DFT results

formula & space group & method & colour CIELAB (L*) & colour CIELAB (a*) & colour CIELAB (b*) & colour CIELAB (C*) \\
\hline
rhombohedral SrHf$_4$S$_8$ & R$\bar{3}$m, #166 & r2SCAN meta-GGA & 49 & 2 & -20 & 20 \\